Q: What does DFT (PBEsol) give for Pb3Si (space group P3m1) (remark: doubtful)?
A: The average vF is 4.979 10⁵ m/s.

Q: What does DFT (PBE) give for CdCoO2 (space group R-3m) (+3.6% biaxial strain in the (0001) plane)?
A: The average vF is 0.525 10⁵ m/s, the degree of spin polarisation around EF is -98.90 % and the largest on-site spin moment is 2.582 Bohr magnetons.

Q: What does WC give for hcp Co (+1.6% equibiaxial strain in (0001)) (remark: doubtful)?
A: The average vF is 3.506 10⁵ m/s.

Q: What does DFT (PBEsol) give for TiCo2Be (space group Fm-3m) (+2.25% biaxial strain in the (110) plane)?
A: The average vF is 3.243 10⁵ m/s, the strain energy per atom is 11.67 meV/atom and the mean in-plane stress σ∥ (positive = tensile) is 7.885 GPa.

Task: estimate the r²SCAN+rVV10 result for ZnSnN2 (space group P-6m2) (remark: doubtful).
Answer: average vF 2.888 10⁵ m/s

Task: estimate the rSCAN result for Au2BiSn (space group P-6m2) (remark: doubtful).
Answer: average vF 8.245 10⁵ m/s

Q: What does DFT (PBEsol) give for Pt2SbAs (space group P-6m2) (+2% biaxial strain in (0001), no Poisson relaxation)?
A: The average vF is 7.127 10⁵ m/s, the strain energy per atom is 14.43 meV/atom and the mean in-plane stress σ∥ (positive = tensile) is 5.772 GPa.

Task: estimate the DFT (PBE) result for CoCuAl2 (space group P4/mmm) (at p = 2 GPa) (remark: doubtful).
Answer: average vF 5.897 10⁵ m/s

Q: What does AM05 give for TiPd (space group R-3m)?
A: The average vF is 3.247 10⁵ m/s and the energy per atom referenced to the CsCl-type structure is 96.70 meV/atom.

Task: estimate the DFT (PBE) result for NiCu (space group Cmmm).
Answer: average vF 3.187 10⁵ m/s and total energy with respect to the P-6m2 structure 35.84 meV/atom

Task: estimate the DFT (PBEsol) result for Ti2SiGe (space group P-6m2) (-1% biaxial strain in the (11-20) plane).
Answer: average vF 3.108 10⁵ m/s, strain energy per atom 1.274 meV/atom and mean in-plane stress σ∥ (positive = tensile) -1.213 GPa

Q: What does DFT (PBEsol) give for Te (space group Pm-3m) (-3.6% biaxial strain in (001), no Poisson relaxation)?
A: The average vF is 16.50 10⁵ m/s and the mean in-plane stress σ∥ (positive = tensile) is -6.297 GPa.

Q: What does DFT (PBE) give for CoNiCuIn (space group F-43m)?
A: The average vF is 2.397 10⁵ m/s.

Experimentally, unstrained EuSe (NaCl type, Fm-3m) has an ordered moment of 6.96 μB (for Eu, extrapolated to 0 K).
Q: What does DFT (PBE) give for EuSe (space group Fm-3m) (keeping the EuS lattice)?
A: The average vF is 3.206 10⁵ m/s and the largest on-site spin moment is 7.000 Bohr magnetons.

Task: estimate the WC result for YbSi (space group Cmcm) (uniaxially strained by -0.8% along [100]).
Answer: average vF 0.733 10⁵ m/s

Task: estimate the DFT (PBEsol) result for HfWSiC (space group Pmmm) (remark: doubtful).
Answer: average vF 5.031 10⁵ m/s

Q: What does r²SCAN+rVV10 give for VSe2 (space group P-3m1) (remark: doubtful)?
A: The average vF is 2.550 10⁵ m/s.

Task: estimate the r²SCAN+rVV10 result for MoAlN2 (space group P4/mmm) (on the lattice of MoVN2).
Answer: average vF 5.673 10⁵ m/s

Q: What does DFT (PBE) give for SiGe (space group P63/mmc)?
A: The average vF is 11.75 10⁵ m/s and the total energy with respect to the Imm2 structure is 328.1 meV/atom.

Q: What does revPBE give for WAl2 (space group Fm-3m) (keeping the TaAl2 lattice)?
A: The average vF is 3.288 10⁵ m/s.

Q: What does DFT (PBEsol) give for BaHfC2 (space group R3m)?
A: The average vF is 1.999 10⁵ m/s.

Task: estimate the PW91 result for NaSn3 (space group Pm-3m) (uniaxially strained by -1.2% along [001]) (remark: doubtful).
Answer: average vF 7.051 10⁵ m/s

Q: What does DFT-LDA give for SiSn (space group P63/mmc)?
A: The average vF is 10.46 10⁵ m/s, the modulus of rigidity (Hill average) is 25.05 GPa, the Young's modulus E in the Hill approximation is 67.40 GPa, the total energy with respect to the Pmma structure is 180.9 meV/atom, the ν_VRH is 0.345 and the polycrystalline longitudinal sound velocity is 4.330 km/s.

Task: estimate the DFT-LDA result for AuTlAsCl (space group P3m1) (remark: doubtful).
Answer: average vF 3.099 10⁵ m/s